Computed values

ωB97M-V//ωB97X-D3(BJ) gives the gas-phase dissociation S(OH)(OEt)⁺ → S(OH)⁺ + OEt (remark: not checked against measurements; a structure keeps a stray imaginary mode) a 0 K dissociation energy of 3.89 eV.